CdPSe3 in R-3, +1% biaxial strain in the (0001) plane | r2SCAN+D3(BJ) | V/N: 25 A^3/atom